formula  symmetry  case  functional  remark  formation energy [eV]
PdNiGe  P4/nmm  neutral Pd-on-Ge antisite, 24-atom cell, from the pure elements  GGA-PBEsol  -  2.42
TiTaAl₆  No. 123  neutral Ti vacancy defect, 32-site supercell, all Δμ = 0 relative to the elemental phases  PET-MAD-S 1.6 (machine-learned potential)  -  3.14
PbGeSi₄  No. 156  neutral Si vacancy defect (site 2 of 4), 24-site supercell, all Δμ = 0 relative to the elemental phases  r²SCAN  -  0.18
ScAl₃O₆  No. 8  neutral O vacancy defect (next to 3 Al), 30-site supercell, all Δμ = 0 relative to the elemental phases  SevenNet-0 (machine-learned potential)  -  7.47
ordered Hf₀.₂₅Zr₀.₂₅Ti₀.₅O₂  No. 82  neutral Ti vacancy defect (site 1 of 2), 24-site supercell, all Δμ = 0 relative to the elemental phases  GGA-PBEsol  doubtful: it includes the strain energy of another functional's geometry  15.31
ordered Sn₀.₁₂₅Ge₀.₈₇₅  No. 121  neutral Sn vacancy defect, 32-atom cell, Sn-rich growth conditions  r²SCAN  doubtful: it includes the strain energy of another functional's geometry  3.22
LuRu₂Si₂  No. 139  neutral Lu antisite on the Ru site, 25-site supercell, all Δμ = 0 relative to the elemental phases  GGA-PBE  -  2.66
ordered W₀.₅Mo₀.₅Al₅  No. 149  neutral Al vacancy defect (site 2 of 5), 36-site supercell, all Δμ = 0 relative to the elemental phases  PET-OMAD-S (machine-learned potential)  -  1.53
ordered Al₀.₅Ga₀.₅P  No. 156  neutral P vacancy defect (next to 3 Al and 1 Ga), 32-site supercell, all Δμ = 0 relative to the elemental phases  MACE-MPA-0 (machine-learned potential)  -  3.26
CuAu-ordered CuInSe₂  -  neutral Se vacancy defect, 32-site supercell, all Δμ = 0 relative to the elemental phases  GGA-PBE  -  1.91
GaAlNP  No. 156  neutral Ga antisite on the P site (next to 3 Al and 1 Ga), +0.8% biaxial (0001) strain, 32-atom supercell, elemental reference states  vdW-DF  doubtful: it includes the strain energy of another functional's geometry  2.68
LuInAsCl  -  neutral As antisite on the In site in a sheet, 36-site supercell, all Δμ = 0 relative to the elemental phases  MACE-MPA-0 (machine-learned potential)  -  0.84